Simulation summary

| Formula | Symmetry | System | Method | Calculated smallest direct gap [eV] |
|---|---|---|---|---|
| MgZnTe2 | P-4m2 | +2.4% biaxial strain in the (110) plane | PBE+D3(BJ) | 1.315 |
| anti-Ruddlesden-Popper Sr4Sb2O | - | - | PBE+D3(BJ) | 1.063 |
| Ge3Si | P-6m2 | +2% uniaxial strain along [0001], other dimensions held | PBE0 | 1.565 |
| GeHfO4 | P321 | - | LAK | 4.417 |